DFT results

HfSi5N8 (Pm)
functional: rev-vdW-DF2
hole effective mass mh* harmonically averaged over directions: 1.153 m₀

wurtzite CdS, +4.5% shear, axes [0001] and [1-100]
functional: Stillinger-Weber (force field)
lowest q = 0 optical phonon frequency ν_opt (minus sign if imaginary): 95.64 cm⁻¹

ordered InTe0.5Se0.25S0.25, two-dimensional (2D) nanosheet
functional: r2SCAN meta-GGA
remark: doubtful
EA: 4.03 eV

ordered InAs0.75Sb0.25 (P3m1)
functional: DFT (PBE)
shear modulus (VRH average): 21.33 GPa
VRH Young's modulus: 55.16 GPa
second-order elastic constant C11: 73.48 GPa
second-order elastic constant C12: 34.20 GPa
second-order elastic constant C13: 23.81 GPa
second-order elastic constant C33: 89.58 GPa

Hf5TaN6 (P2/m)
functional: DFT (PBEsol)
formation energy per atom: -1.84 eV atom⁻¹

t-BaSnF4, biaxial ε∥ = -0.8%, (001) plane
functional: PBE+D3(BJ)
atomic volume: 17.4 Å3/atom

HgMnTe2 (Cm)
functional: HSE06 hybrid DFT
largest atomic spin magnetic moment: 4.418 μ_B

MoSTe (R3m), at p = 4 GPa
functional: DFT-LDA
lowest q = 0 optical phonon frequency ν_opt (minus sign if imaginary): 168.4 cm⁻¹

ordered Sn0.25Si0.25Ge0.5O2 (P2/m), +2.25% shear, axes [001] and [010]
functional: PBEsol+D3(BJ)
remark: doubtful: the differences between the cells may be largely numerical noise or rounding
hole effective mass mh* harmonically averaged over directions: 1.431 m₀

In2GaAs3 (I-4m2)
functional: DFT (PBEsol)
mass per unit volume: 5.507 g/cc
avg. NN distance rNN: 2.555 Å
a-axis lattice constant: 4.204 Å
c-axis length: 17.88 Å
mean bond length between the As site and its 4 nearest neighbours: 2.578 Å

SnSSe (Cm), +2% biaxial strain in the (001) plane, other dimensions held
functional: PBE+D3(BJ)
elastic strain energy: 5.027 meV atom⁻¹
mean in-plane stress (negative in compression): 1.641 GPa

LaBiAl2O6 (P4_2/mcm), at p = 12 GPa
functional: DFT (PBEsol)
a-axis lattice constant: 5.213 Å
c-axis length: 7.484 Å
mass per unit volume: 8.129 g/cc
avg. NN distance rNN: 1.981 Å
smallest first-neighbour distance of lanthanum: 2.449 Å
longest La bond length in the first coordination shell: 2.817 Å